Q: What does PBEsol ΔSCF on r²SCAN+rVV10 geometries give for a surface Rh atom (bonded to 9 Rh, and to O of the adsorbate; 0.1 Å above the adsorbate-free surface's top heavy atom) beside reacted AlMe2(OiPr) (split into C4H10AlO (on Rh) and CH3 (on Rh)) on bare Rh(111) slab (coverage 1.01 per nm²) (remark: its lab check passed, but had no case like this; other products may be lower)?
A: The Rh 3d5/2 core-level binding energy (CLBE, Fermi-level reference, aligned to one measured peak) is 307.05 eV and the Rh 3d5/2 core-level shift with respect to the substrate line is -0.16 eV.